First-principles data

We ran r²SCAN+U on NiWO(PO4)2 in Pnma and found that its cell volume per atom is 13.2 Å^3/atom.
We ran r²SCAN+rVV10 on ordered Sr0.25Ca0.75SbS2F in P1, triclinic and found that its crystal density is 3.99 g/cm^3, its decomposition energy (negative if stable) is 1 meV per atom and its atomization energy per atom is 4.36 eV/atom.
We ran r2SCAN on the (201) surface of Hf2O3 in P-4m2 and found that its surface energy per unit area is 1.67 J/m².
We ran a learned potential, on a structure that the potential relaxed and DFT didn't on Re2B in C2/m, monoclinic and found that its volume after relaxation with a machine-learning interatomic potential instead of DFT is 11.52 Å^3/atom, its MLIP formation energy (MLIP-relaxed structure, no DFT relaxation) is -0.192 eV/atom and its MLIP energy above competing phases (MLIP-relaxed structure, no DFT relaxation) is 39 meV per atom.
When LuVSe2 in R-3m, rhombohedral is calculated with r2SCAN, the maximum local moment m_max is 2.46 μ_B, the spontaneous magnetization is 0.35 T, the absolute DOS spin polarization at EF is 31 % and the E(lowest non-FM order) − E(FM) is 67 meV per magnetic atom.
We ran r²SCANh on Cs2LuGaO4 in I-4, tetragonal and found that its calculated Eg is 4.81 eV.
We ran phonons alone in PBEsol, at 300 K, with spin-orbit coupling on TiTa2Re2 in I4/mmm, tetragonal and found that its intrinsic (phonon-limited) resistivity ρe-ph at room temperature with spin-orbit coupling (SOC) is 9.83 μΩ cm and its electron mean free path at room temperature including spin-orbit coupling is 12.1 nm.
When BeAl2Se4 in Pmn21, orthorhombic is calculated with r2SCAN, the r2SCAN-calculated ε_inf is 5.51.
When hexagonal GeSb2Te4 in R-3m (temperature: 600, bands: hse06, carriers: holes, doping: 19) is calculated with perturbation theory (r²SCAN), the ε_inf specified in the AMSET settings is 42.5.
When ordered Mg0.5Cd0.5S in P3m1, trigonal is calculated with HSE06, the calculated lowest direct bandgap is 2.64 eV.
We ran r²SCAN+U on NiPdO3 in R3c, rhombohedral and found that its maximum local moment m_max is 1.64 μ_B, its spontaneous magnetization is 0.00 T and its E(lowest non-FM order) − E(FM) is -32.5 meV per magnetic atom.
When CaAl9Bi2Sb7Te in R3m, rhombohedral is calculated with r2SCAN, the crystal density is 4.60 g/cm^3 and the atomization energy per atom is 3.31 eV/atom.
When Na2Co2PtTe6 in P-31m, trigonal is calculated with r2SCAN, the crystal density is 6.38 g/cm^3, the decomposition energy (negative if stable) is 60 meV per atom and the atomization energy per atom is 3.25 eV/atom.
When Co3Ge2 in Pnma, orthorhombic is calculated with r2SCAN, the crystal density is 8.51 g/cm^3, the decomposition energy (negative if stable) is 53 meV per atom, the atomization energy per atom is 4.42 eV/atom and the DOS(EF) is 0.29 per eV per atom.
We ran r2SCAN on a (001) slab of CuAl3As2Te2 in P-4m2, tetragonal (remark: may be polar) and found that its surface energy per unit area is 1.03 J/m².
When Re5Si3 in I4/mcm is calculated with LDA, the cell volume per atom is 13.2 Å^3/atom.
We ran r2SCAN on Ag2ZnSiTe4 in I-4, tetragonal and found that its bulk modulus is 47 GPa.
We ran strained cells' stresses (r²SCAN) on CsAu3S2 in P-3m1, trigonal (temperature: 900, bands: hse06, carriers: holes, doping: 19) and found that its longitudinal modulus used as AMSET input is 19 GPa.
We ran r²SCAN+rVV10 on NaGaTe2 in I4/mcm, tetragonal and found that its cell volume per atom is 28.3 Å^3/atom.
We ran r2SCAN on Ba3Sc4O9 in R-3, rhombohedral and found that its crystal density is 5.30 g/cm^3, its decomposition energy (negative if stable) is -15 meV per atom and its atomization energy per atom is 6.51 eV/atom.
We ran PBEsol, with HSE06's band energies on CsPrS2 in R-3m, rhombohedral and found that its in-plane hole mobility (ab plane of a tetragonal, trigonal or hexagonal crystal) is 14 cm²/Vs, its electron mobility along the c axis of a tetragonal, trigonal or hexagonal crystal is 34 cm²/Vs and its μ_amb is 18 cm²/Vs.
We ran r2SCAN on YHfN2 in Fd-3m and found that its net magnetization is 0.00 μB per atom.
We ran r2SCAN on Y2Th2N3 in R-3m, rhombohedral and found that its cell volume per atom is 18.4 Å^3/atom.
We ran r²SCAN+rVV10 on Ba2ZrF8 in Pnma, orthorhombic and found that its formation energy per atom is -4.27 eV/atom.
We ran r²SCAN+U on Sr4CrTiV2O12 in Cmmm, orthorhombic and found that its formation energy per atom is -3.03 eV/atom.
When Rb4Re2O9 in P1, triclinic is calculated with r2SCAN, the bulk modulus is 23 GPa.
We ran optB88-vdW on PtSn3S8 in P-3m1, trigonal and found that its net magnetization is 0.00 μB per atom.
We ran r2SCAN on Sc6SiS5 in C2/m, monoclinic and found that its net magnetization is 0.00 μB per atom.
When KSnSb in P3m1, trigonal is calculated with HSE06, the net magnetization is 0.00 μB per atom.
When potassium β-alumina (KAl11O17) is calculated with r2SCAN, the cell volume per atom is 10.6 Å^3/atom.
We ran HSE06 on PbBi4Ta2O11Te in Pmc21, orthorhombic and found that its calculated lowest direct bandgap is 2.00 eV.
When Hf3Pd in Cmcm, orthorhombic is calculated with r2SCAN, the electron group velocity at the Fermi surface is 2.30 10⁵ m/s.